DFT results

Crystal  Space group  Case  Theory  Remark  Result  measured
alpha-SnO  P4/nmm  neutral O vacancy, under -0.75% of biaxial strain in the (001) plane, 32-atom cell  vdW-DF  -  DOS near EF (about ±0.4 eV) 0.049 states/eV per atom  -
iron selenide (FeSe)  -  As replacing Se (AsSe) in a sheet, x_As = 25%  PBEsol  doubtful  DOS near EF (about ±0.4 eV) 0.892 states/eV per atom; net spin magnetisation per cell 1.458 Bohr magnetons; largest local spin magnetic moment μ_spin 0.409 Bohr magnetons  -
Co-Ni compound CoNi  P-6m2  -  r2SCAN  -  DOS near EF (about ±0.4 eV) 0.961 states/eV per atom; spin polarization near EF -69.56 %; largest local spin magnetic moment μ_spin 1.861 Bohr magnetons  CoNi (Fm-3m): ordered moment = 1.8 μB (for Co, neutron diffraction)
Sc-Ru compound ScRu  R-3m  ε_biaxial = +2%, strain plane (111)  r2SCAN  -  DOS near EF (about ±0.4 eV) 0.767 states/eV per atom  -
copper tin oxide (CuSn5O6)  P4mm  -  rev-vdW-DF2  doubtful  DOS near EF (about ±0.4 eV) 0.139 states/eV per atom  -
B2 ScAl  Pm-3m  -  r2SCAN  -  DOS near EF (about ±0.4 eV) 0.447 states/eV per atom; G_Hill 47.76 GPa; polycrystalline Young's modulus (Hill) 120.0 GPa; elastic tensor component C11 101.2 GPa; elastic tensor component C12 72.65 GPa; elastic tensor component C44 100.6 GPa  -
C40 TaSi2  P6_222  -  r2SCAN  -  DOS near EF (about ±0.4 eV) 0.282 states/eV per atom  -
Hf2Se3Te  P3m1  Cl replacing Se (ClSe) (site 1 of 3), site fraction 1/12  r2SCAN  -  DOS near EF (about ±0.4 eV) 0.389 states/eV per atom  -
strontium iron arsenide (SrFe2As2)  I4/mmm  -  LDA  doubtful  DOS near EF (about ±0.4 eV) 0.761 states/eV per atom  -
WSnS3Se  -  sheet  WC  -  DOS near EF (about ±0.4 eV) 0.343 states/eV per atom  -
tungsten carbide (W2C)  P-31m  neutral missing C atom (VC) (site 1 of 2), calculated in a cell of 27 atoms  PBE  -  DOS near EF (about ±0.4 eV) 0.499 states/eV per atom  -
tantalum niobium carbide (TaNbC)  P3m1  neutral Ta-on-Nb antisite defect (TaNb), calculated in a cell of 27 atoms  PBEsol  -  DOS near EF (about ±0.4 eV) 0.361 states/eV per atom  -
TaNbWC3  I4mm  neutral W-on-Ta antisite, 30-atom cell  r2SCAN  -  DOS near EF (about ±0.4 eV) 0.363 states/eV per atom  -
Ge5C3  Cm  As replacing C (AsC) (site 2 of 3), x_As = 11.1%  PBEsol  -  DOS near EF (about ±0.4 eV) 0.175 states/eV per atom  -
LiIrAl2  Fm-3m  neutral Ir vacancy, 32-atom cell  PBEsol  -  DOS near EF (about ±0.4 eV) 0.346 states/eV per atom  -
FePt4Co3  P-4m2  -  PBE  -  DOS near EF (about ±0.4 eV) 1.137 states/eV per atom; spin polarization near EF -46.26 %; largest local spin magnetic moment μ_spin 2.865 Bohr magnetons  -